WMo2C3 [#189]
functional: r2SCAN meta-GGA
DOS near EF (about ±0.4 eV): 0.194 states/eV per atom

ordered CuI2Br0.5Cl0.5 [#6]
functional: DFT-LDA
CBM effective mass: 1.99 m0